Calculated properties

With DFT-HSE06, we obtain for triclinic Ga3Sb2As (P-1, triclinic) a ΔE_mix vs. R-3m GaSb and R-3m GaAs of 9.351 meV atom⁻¹.